At the r2SCAN level, Ta2B2C (R-3m) shows a bulk modulus of 328 GPa.
At the r²SCAN+U level, LiSnMoF6 (P-31c) shows a bulk modulus of 60 GPa.
According to r2SCAN, V3GaC2 (P63/mmc) has a bulk modulus of 216 GPa.
According to r²SCAN+rVV10, MgPt2Ga2 (P-3m1) has a bulk modulus of 136 GPa.